DFT results

| compound | case | method | remark | result |
|---|---|---|---|---|
| clean Pt(111) surface | reaction MoOF4 → MoF4* + O*, lateral cell area: 1.07 nm² | r²SCAN+rVV10 | its electronic state is in doubt | dTS(Mo–O) of the bond cleaved in the reaction 2.59 Å; lower bound for the imaginary normal-mode frequency of the first-order saddle point 105 cm⁻¹ |
| hydroxylated monoclinic ZrO2(-111), with 4.5 bridging OH per nm² | reaction MoOCl4 → MoOCl3* + Cl*, 1.33 nm² cell | r²SCAN+rVV10 | - | dTS(Mo–O) of the bond formed in the reaction 1.94 Å; dTS(Cl–Zr) of the bond formed in the reaction 2.60 Å; dTS(Mo–Cl) of the bond cleaved in the reaction 3.35 Å; lower bound for the imaginary normal-mode frequency of the first-order saddle point 67 cm⁻¹ |
| a-Al₂O₃ with a surface OH coverage of 7.2 per nm² | reaction MoO2Br2 → MoO2Br* + Br*, lateral cell area: 1.11 nm² | r²SCAN+rVV10 | one patch of a glass that a learned potential made; other bonds change too; the slab has a lower form | dTS(Mo–O) of the bond formed in the reaction 2.90 Å; dTS(Br–Al) of the bond formed in the reaction 3.66 Å; dTS(Mo–Br) of the bond cleaved in the reaction 4.15 Å; lower bound for the imaginary normal-mode frequency of the first-order saddle point 38 cm⁻¹ |
| low-cristobalite SiO₂(101) with 4.9 single silanol groups per square nanometre | reaction O-Mo(NMe2)3* + H2O → O-Mo(NMe2)2(OH)* + HNMe2 (co-reactant's ligand exchange; following O-H* + Mo(NMe2)4 → O-Mo(NMe2)3* + HNMe2; the grafted Mo is bonded to one O of the surface), 1.63 nm² slab cell | r²SCAN+rVV10 | - | d(Mo–O) at the TS (bond formed) 2.43 Å; d(H–O) at the TS (bond formed) 1.62 Å; d(H–N) at the TS (bond formed) 1.45 Å; transition-state interatomic distance of the O–H bond broken in the reaction, smaller of two values 1.00 Å; transition-state interatomic distance of the O–H bond broken in the reaction, larger of two values 1.10 Å; d(Mo–N) at the TS (bond cleaved) 2.07 Å |
| clean TiN(100) surface | reaction MoOF4 → MoF4* + O*, lateral cell area: 1.16 nm² | r²SCAN+rVV10 | - | dTS(Mo–O) of the bond cleaved in the reaction 2.55 Å; lower bound for the imaginary normal-mode frequency of the first-order saddle point 117 cm⁻¹ |
| a-HfO₂ with a surface OH coverage of 6.7 per nm² | reaction MoOF4 → MoOF3* + F*, lateral cell area: 1.19 nm² | r²SCAN+rVV10 | one patch of a glass that a learned potential made; other bonds change too | dTS(Mo–O) of the bond formed in the reaction 1.82 Å; dTS(F–Hf) of the bond formed in the reaction 1.98 Å; dTS(Mo–F) of the bond cleaved in the reaction 3.33 Å; lower bound for the imaginary normal-mode frequency of the first-order saddle point 67 cm⁻¹ |
| Mo(110) with 3.6×10¹⁴ cm⁻² O adsorbed on the terrace | etch step *MoO + *O → MoO2(g) (the Mo is an adatom, and takes O from the terrace), lateral cell area of 1.12 nm² | r²SCAN+rVV10 | - | Mo-O separation at the saddle point (bond formed in the reaction) 2.78 Å; Mo–O separation at the saddle point (shortest of 3 bonds broken in the reaction) 1.99 Å; length of the longest of 3 scissile Mo-O bonds in the transition-state geometry 2.59 Å; lower bound on the barrier's imaginary frequency along the reaction coordinate at the transition state 231 cm⁻¹ |
| bare cubic TaN(100), distorted | reaction MoO2Cl2 → MoOCl2* + O*, 1.54 nm² cell | r²SCAN+rVV10 | its electronic state is in doubt; other bonds change too; the ideal slab's distortion is peculiar to this cell; the saddle may be that of another motion | dTS(Mo–O) of the bond cleaved in the reaction 3.15 Å; lower bound for the imaginary normal-mode frequency of the first-order saddle point 118 cm⁻¹ |
| clean W(110) surface | reaction MoO2Cl2 → MoCl* + O* + O* + Cl* (in which further bonds part too), lateral cell area: 1.13 nm² | r²SCAN+rVV10 | other bonds change too | dTS(Mo–O) of the bond cleaved in the reaction 2.22 Å; lower bound for the imaginary normal-mode frequency of the first-order saddle point 78 cm⁻¹ |